DFT results

Compound & Space group & Theory & Mean Bader effective charge QB of Ni [e] & Mean Bader effective charge QB of S [e] \\
\hline
Ni2S3 & R-3 & DFT-r2SCAN & 0.76 & -0.51 \\